PBEsol predicts that Y6Al2N (Fm-3m, #225) (remark: without LO-TO splitting) has a highest optical phonon frequency at Γ of 423 cm^-1.
PBEsol predicts that Pd2AgGa (P4/mmm, #123) (remark: without LO-TO splitting) has a highest optical phonon frequency at Γ of 223 cm^-1.